Simulation summary

crystal, space group, system, method, result
Ga₂Al₃BAs₆, Cm, +1.2% biaxial strain in the (010) plane, DFT-r2SCAN, unit-cell parameter a 20.56 Å; lattice parameter b 3.884 Å; length of lattice vector c 6.883 Å; density ρ 4.355 g/cm3; mean nearest-neighbour distance 2.345 Å; shortest As–X distance (X in the first shell) 2.139 Å
Sn₄HgSeTe₄, I4mm, -, DFT-r2SCAN, unit-cell parameter a 4.378 Å; length of lattice vector c 31.98 Å; density ρ 6.854 g/cm3; mean nearest-neighbour distance 3.031 Å; shortest Te–X distance (X in the first shell) 3.081 Å; maximum first-shell bond length around tellurium 3.493 Å
Pt3ZrTeSe7, P3m1, at 1 GPa, r2SCAN+D3(BJ), unit-cell parameter a 3.773 Å; length of lattice vector c 21.47 Å; density ρ 8.514 g/cm3; mean nearest-neighbour distance 2.574 Å; shortest Se–X distance (X in the first shell) 2.515 Å; maximum first-shell bond length around selenium 2.690 Å
NaLaIn₂I₆, R3, -3% uniaxial strain along [0001], DFT-HSE06, unit-cell parameter a 8.629 Å; length of lattice vector c 21.32 Å; density ρ 4.179 g/cm3; mean nearest-neighbour distance 3.234 Å; shortest Na–X distance (X in the first shell) 3.218 Å; maximum first-shell bond length around sodium 3.312 Å
NiB2SiO6, R-3, -, DFT-r2SCAN, unit-cell parameter a 4.481 Å; length of lattice vector c 13.88 Å; density ρ 4.219 g/cm3; mean nearest-neighbour distance 1.490 Å
Co7In, Fm-3m, at 7.5 GPa, DFT-PBEsol, unit-cell parameter a 7.079 Å; density ρ 9.876 g/cm3; mean nearest-neighbour distance 2.503 Å; shortest In–X distance (X in the first shell) 2.503 Å; maximum first-shell bond length around indium 2.503 Å; relative change in volume ΔV/V_0 -3.442 %
CdSr₂RhO₅, Immm, -, DFT-r2SCAN, unit-cell parameter a 3.711 Å; lattice parameter b 5.924 Å; length of lattice vector c 11.63 Å; density ρ 6.112 g/cm3; mean nearest-neighbour distance 2.163 Å; shortest Cd–X distance (X in the first shell) 2.772 Å
Sn₄Se₃SC₄N₄F₄, Pm, -1.5% biaxial strain in the (001) plane, r2SCAN+rVV10, unit-cell parameter a 7.566 Å; lattice parameter b 4.237 Å; length of lattice vector c 12.49 Å; density ρ 3.833 g/cm3; mean nearest-neighbour distance 1.713 Å; shortest F–X distance (X in the first shell) 2.227 Å
YMnFeGe₂, I4̄m2, +1.5% biaxial strain in the (001) plane, DFT-PBEsol, unit-cell parameter a 3.946 Å; length of lattice vector c 10.32 Å; density ρ 7.131 g/cm3; mean nearest-neighbour distance 2.507 Å; shortest Fe–X distance (X in the first shell) 2.367 Å; maximum first-shell bond length around iron 2.367 Å
ZnCd₂Sn₃O₆, P4mm, at 4 GPa, rev-vdW-DF2, unit-cell parameter a 3.969 Å; length of lattice vector c 11.68 Å; density ρ 6.698 g/cm3; mean nearest-neighbour distance 2.176 Å; shortest Sn–X distance (X in the first shell) 2.216 Å; maximum first-shell bond length around tin 2.335 Å
Ba₅Hf₄O₁₃, I4/mmm, +2% uniaxial strain along [001], DFT-r2SCAN, unit-cell parameter a 4.146 Å; length of lattice vector c 39.20 Å; density ρ 7.928 g/cm3; mean nearest-neighbour distance 2.261 Å; shortest Hf–X distance (X in the first shell) 2.073 Å; maximum first-shell bond length around hafnium 2.142 Å
OCl₂, I4₁/amd, -, HSE06+D3, unit-cell parameter a 7.869 Å; length of lattice vector c 9.855 Å; density ρ 1.892 g/cm3; mean nearest-neighbour distance 1.680 Å; shortest O–X distance (X in the first shell) 1.680 Å; maximum first-shell bond length around oxygen 1.680 Å